PBEsol gives Ag3GdIn3Y2 (space group No. 38) (-0.5% equibiaxial strain in (001)) a calculated band gap of 0.00 eV.

r2SCAN gives H6Mg2Ru (space group No. 225) (+1% [111] uniaxial strain) a volume of 8.0 Å³ per atom.

WC gives Au4Cd3Mn (space group No. 139) (same cell size and shape as MnAu4Zn3) a magnetic moment of 0.49 μB per atom.

LAK predicts that CuRuScSn (space group No. 216) (same cell size and shape as ScCoCuSn) has a density of states within about 0.2 eV of the Fermi level of 0.620 states/eV per atom and a mean Fermi velocity of 4.615 10⁵ m/s.

GW (G0W0@r2SCAN) predicts that iodine pentafluoride (space group No. 36) (P = 2 GPa) has a calculated smallest direct gap of 8.426 eV.

HSE06 gives CsBiTe2 (space group R3m) an elastic constant C33 of 47.92 GPa, an elastic constant C44 of 14.80 GPa, a Poisson's ratio (Hill average) of 0.273, a longitudinal speed of sound in a polycrystal of 2.712 km/s, a transverse speed of sound in a polycrystal of 1.515 km/s and an elastic Debye temperature of 145.5 K.

HSE06+D3(BJ) gives InSiTe3 (space group No. 162) (applied [11-20]–[1-100] shear of +1.5%) a calculated band gap of 0.94 eV.

vdW-DF-C09 predicts that HfIn4Ir5 (space group No. 123) (remark: doubtful: it includes the strain energy of another functional's geometry) has a formation energy of -0.25 eV per atom.

r2SCAN gives Ca4O8SiSn (space group No. 65) (same cell size and shape as Ca4SiGeO8) (remark: doubtful: two programs disagree under PBEsol) a calculated band gap of 4.85 eV.

PBEsol+SOC predicts that BaSiZn2 (space group No. 63) has a calculated band gap of 0.00 eV.

HSE06 predicts that Nb2As2P (space group Cm) (remark: doubtful: it includes the strain energy of another functional's geometry) has a formation energy of -0.65 eV per atom.

rev-vdW-DF2 gives Se5Ti (space group No. 63) ((010) in-plane biaxial strain of +2.4%, no out-of-plane cell relaxation) an energy relative to the unstrained cell of 10.63 meV/atom and a mean in-plane stress, positive in tension of 2.878 GPa.

LDA gives Hg4SeTe4Zn (space group No. 160) (-1% [0001] uniaxial strain) a calculated band gap of 0.00 eV.

optB88-vdW gives PbTe2Zn (space group No. 123) a bulk modulus of 47 GPa.

MACE-MPA-0 (machine-learned potential) predicts that digadolinium carbide (space group No. 166) (-2% [0001] uniaxial strain) has an energy relative to the unstrained cell of 1.676 meV/atom and a uniaxial stress, positive in tension of -1.161 GPa.

HSE06 gives AlNbO6Pb2 (space group No. 225) (same cell size and shape as Ba2AlNbO6) a bulk modulus of 154 GPa.

r2SCAN predicts that As3GaIn3P (space group No. 123) (-2.4% equibiaxial strain in (001)) has a lattice constant a of 3.842 Å, a lattice constant c of 11.26 Å, a density of 6.691 g/cm³, a mean distance to the nearest neighbour of 2.709 Å, a shortest distance from As to its first shell of neighbours of 2.692 Å and a longest distance from As to its first shell of neighbours of 2.940 Å.

LDA (VWN) gives Hf2FeN (space group P63/mmc) a magnetic moment of 0.19 μB per atom.

r2SCAN predicts that C2SiTi (space group No. 115) has a volume of 11.7 Å³ per atom.

HSE06+D3 predicts that AgCN (space group R3m) (+1% biaxial strain in the (11-20) plane, other dimensions held) has a calculated smallest direct gap of 5.319 eV, a hole mass (harmonic mean over directions) of 1.571 m_e, an energy relative to the unstrained cell of 1.975 meV/atom and a mean in-plane stress, positive in tension of 1.708 GPa.

HSE06 gives ScSeF (space group P63mc) a calculated smallest direct gap of 2.981 eV.

r2SCAN predicts that BiLa4S7 (space group No. 115) has a density of states within about 0.4 eV of the Fermi level of 0.207 states/eV per atom.

vdW-DF-cx predicts that COTe (space group R3m) (+2% uniaxial strain along [11-20], other dimensions held) (remark: doubtful) has a hole mass (harmonic mean over directions) of 1.630 m_e.

LDA predicts that C2Cl4N3P (space group No. 63) (-0.75% equibiaxial strain in (010)) has a volume of 17.5 Å³ per atom.